First-principles data

Pb1 Y1 Zr1 in P4/nmm
functional: r2SCAN
density: 7.970 g/cm³
mean distance to the nearest neighbour: 3.144 Å
lattice constant a: 4.403 Å
lattice constant c: 8.326 Å
mean distance from the Pb site to its 9 nearest neighbours: 3.170 Å